Computed values

| crystal | space group | system | functional | result |
|---|---|---|---|---|
| InAlSb2 | P-4m2 | (100) surface, 11.2 Å film | HSE06 | calculated VBM–CBM gap 1.05 eV |
| tetragonal ordered InP$_{0.25}$As$_{0.25}$Sb$_{0.5}$ | P-4m2 | - | N12-SX | calculated maximum gap around the Fermi energy 0.293 eV; calculated gap between the highest occupied and lowest unoccupied levels 0.293 eV |
| trigonal La$_2$Pd$_6$In | P-3m1 | - | r²SCAN | volume 20.1 Å^3/atom |
| orthorhombic plutonium(III) bromide (PuBr$_3$) | Cmcm | point defect Cd$_{Pu}$, substitution level 1/6 | rVV10+SOC | total magnetization of the cell 22.56 Bohr magnetons; largest atomic spin magnetic moment 4.623 Bohr magnetons; magnitude of the largest atomic orbital magnetic moment 2.983 Bohr magnetons |